Simulation summary

Formula	Space group	Functional	Calculated minimum direct band gap [eV]
ordered Bi2Te2.5S0.5	R-3m	optB86b-vdW	0.26